crystal, system, functional, remark, shorter of the two H-O distances involved in the reaction at the transition state [Å], max of the two reacting H-O distances at the TS [Å], shorter of the two Hf-O distances involved in the reaction at the transition state [Å], max of the two reacting Hf-O distances at the TS [Å]
amorphous HfO2 surface with an OH density of 6.7 nm⁻², "reaction O-H* + Hf(MeCp)2Me(OMe) → O-Hf(MeCp)2Me* + MeOH (Hf(MeCp)2Me(OMe) = methoxo(methyl)bis(methylcyclopentadienyl)hafnium) at a full inhibitor layer of butanethiol (bound by BuSH + OH* → C4H9S* + H2O; 3.3 per nm²), less one molecule per cell,, lateral cell area: 1.19 nm²", r2SCAN+rVV10, one patch of a glass that a learned potential made, 1.18, 1.27, 2.16, 2.35
amorphous SiO2 surface with an OH density of 4.1 nm⁻², "reaction O-H* + Hf(OiPr)4 → O-Hf(OiPr)3* + iPrOH (Hf(OiPr)4 = tetraisopropoxohafnium) at a full inhibitor layer of (dimethylamino)trimethylsilane (bound by SiMe3(NMe2) + H* → SiC3H9* + C2H7N; 2.8 per nm²), lateral cell area: 1.45 nm²", r2SCAN+rVV10, one patch of a glass that a learned potential made; the slab has a lower form, 1.18, 1.20, 2.13, 2.58